Calculated properties

monoclinic HfO2 in P21/c, Se on O's site, charge -1, spin 1/2, on the O site with 3 Hf at a mean 2.08 Å, about C1 symmetry, nucleus: Hf with 7 O at 2.05 to 2.27 Å, 5.53 Å from the atom with the most spin
functional: r2SCAN on HSE06 geometries
remark: hardly checked against measurements for such a metal; the orbital term is left out, and may be large; the isotropic part lacks core polarization
isotropic hyperfine coupling constant of ¹⁷⁷Hf: 10.3 MHz
¹⁷⁷Hf anisotropic hyperfine parameter b (A∥ = a + 2b): -0.29 MHz